DFT results

Crystal	Space group	Theory	Remark	Result
C2H9Ag2N2S3Sb	#7	r2SCAN and r2SCAN+rVV10	signs depend on the cell's orientation	electronic EO coefficient r11^el -0.42 pm/V; electronic EO coefficient r31^el 0.85 pm/V; electronic EO coefficient r53^el 0.84 pm/V; electronic EO coefficient r62^el -0.07 pm/V; electronic EO coefficient r13^el -0.78 pm/V; electronic EO coefficient r51^el -0.73 pm/V
RhSbO4	#109	r2SCAN	signs depend on the cell's orientation	electronic EO coefficient r33^el 4.46 pm/V; electronic EO coefficient r13^el 3.29 pm/V; electronic EO coefficient r51^el 2.78 pm/V
Zn3TeO6	R3	r2SCAN	signs depend on the cell's orientation	electronic EO coefficient r33^el -0.24 pm/V; electronic EO coefficient r13^el -0.17 pm/V; electronic EO coefficient r11^el 0.43 pm/V; electronic EO coefficient r22^el 0.06 pm/V; electronic EO coefficient r51^el -0.18 pm/V; electronic EO coefficient r41^el 0.00 pm/V
BaSe3	#113	r2SCAN and r2SCAN+rVV10	signs depend on the cell's orientation	electronic EO coefficient r63^el 0.55 pm/V; electronic EO coefficient r41^el 0.57 pm/V
LuYO2(O2)	#8	r2SCAN	signs depend on the cell's orientation	electronic EO coefficient r33^el -0.16 pm/V; electronic EO coefficient r11^el 0.20 pm/V; electronic EO coefficient r13^el -0.15 pm/V; electronic EO coefficient r53^el 0.06 pm/V; electronic EO coefficient r42^el -0.02 pm/V; electronic EO coefficient r21^el -0.02 pm/V
NaNbS6	#9	r2SCAN	signs depend on the cell's orientation	electronic EO coefficient r11^el -1.75 pm/V; electronic EO coefficient r23^el 0.82 pm/V; electronic EO coefficient r42^el 0.58 pm/V; electronic EO coefficient r53^el -0.37 pm/V; electronic EO coefficient r62^el 0.49 pm/V; electronic EO coefficient r31^el -0.26 pm/V
Ag2GeTeO6	#146	r2SCAN	signs depend on the cell's orientation	electronic EO coefficient r33^el 1.54 pm/V; electronic EO coefficient r22^el 0.14 pm/V; electronic EO coefficient r41^el 0.00 pm/V; electronic EO coefficient r51^el 0.25 pm/V; electronic EO coefficient r11^el -0.03 pm/V; electronic EO coefficient r13^el 0.25 pm/V
NaB(OH)4	P212121	r2SCAN	signs depend on the cell's orientation	electronic EO coefficient r52^el 0.09 pm/V; electronic EO coefficient r41^el 0.09 pm/V; electronic EO coefficient r63^el 0.09 pm/V
TiRhAs	#216	r2SCAN	signs depend on the cell's orientation	electronic EO coefficient r41^el 0.56 pm/V
CdZnTe2	#122	r2SCAN and r2SCAN+rVV10	signs depend on the cell's orientation	electronic EO coefficient r63^el -4.10 pm/V; electronic EO coefficient r41^el -4.16 pm/V
CdBeSe2	#122	r2SCAN	signs depend on the cell's orientation	electronic EO coefficient r63^el -1.55 pm/V; electronic EO coefficient r41^el -1.67 pm/V
MgInAlTe4	I-4	r2SCAN and r2SCAN+rVV10	signs depend on the cell's orientation	electronic EO coefficient r63^el -3.96 pm/V; electronic EO coefficient r41^el -3.91 pm/V; electronic EO coefficient r13^el 1.37 pm/V; electronic EO coefficient r51^el 1.35 pm/V
Zn8Se7S	#216	r2SCAN	signs depend on the cell's orientation	electronic EO coefficient r41^el 2.12 pm/V
Ag2CdSiSe4	#121	r2SCAN and r2SCAN+rVV10	signs depend on the cell's orientation	electronic EO coefficient r63^el 1.62 pm/V; electronic EO coefficient r41^el 1.59 pm/V
Se2O2F2	#5	r2SCAN and r2SCAN+rVV10	signs depend on the cell's orientation	electronic EO coefficient r12^el 3.39 pm/V; electronic EO coefficient r22^el 3.31 pm/V; electronic EO coefficient r61^el 4.79 pm/V; electronic EO coefficient r32^el -0.22 pm/V; electronic EO coefficient r52^el -1.17 pm/V; electronic EO coefficient r63^el -0.87 pm/V
Mg3Hg2Se5	#119	r2SCAN and r2SCAN+rVV10	signs depend on the cell's orientation	electronic EO coefficient r51^el 4.18 pm/V; electronic EO coefficient r13^el 3.64 pm/V
4H-SiC	P63mc	r2SCAN	signs depend on the cell's orientation	electronic EO coefficient r51^el 0.52 pm/V; electronic EO coefficient r13^el 0.54 pm/V; electronic EO coefficient r33^el -0.77 pm/V
La4O4SeS2	#38	r2SCAN	signs depend on the cell's orientation	electronic EO coefficient r13^el 0.83 pm/V; electronic EO coefficient r33^el 0.53 pm/V; electronic EO coefficient r51^el 1.22 pm/V; electronic EO coefficient r23^el -0.05 pm/V; electronic EO coefficient r42^el -0.06 pm/V
Cu4ZrS4	#121	r2SCAN	signs depend on the cell's orientation	electronic EO coefficient r41^el 4.22 pm/V; electronic EO coefficient r63^el 4.08 pm/V
Mg3Se2S	#9	r2SCAN and r2SCAN+rVV10	signs depend on the cell's orientation	electronic EO coefficient r21^el 0.49 pm/V; electronic EO coefficient r33^el 0.71 pm/V; electronic EO coefficient r62^el 0.49 pm/V; electronic EO coefficient r11^el -0.49 pm/V; electronic EO coefficient r13^el -0.35 pm/V; electronic EO coefficient r23^el -0.35 pm/V
CsDySiS4	P212121	r2SCAN and r2SCAN+rVV10	signs depend on the cell's orientation	electronic EO coefficient r52^el 0.16 pm/V; electronic EO coefficient r63^el 0.14 pm/V; electronic EO coefficient r41^el 0.17 pm/V
MgSnP2	#122	r2SCAN	signs depend on the cell's orientation	electronic EO coefficient r63^el -3.56 pm/V; electronic EO coefficient r41^el -3.34 pm/V
InTaO4	#30	r2SCAN	signs depend on the cell's orientation	electronic EO coefficient r33^el 0.49 pm/V; electronic EO coefficient r42^el 0.36 pm/V; electronic EO coefficient r13^el 0.29 pm/V; electronic EO coefficient r23^el 0.34 pm/V; electronic EO coefficient r51^el 0.32 pm/V
NO3Br	#19	r2SCAN and r2SCAN+rVV10	signs depend on the cell's orientation	electronic EO coefficient r41^el -0.29 pm/V; electronic EO coefficient r52^el -0.28 pm/V; electronic EO coefficient r63^el -0.69 pm/V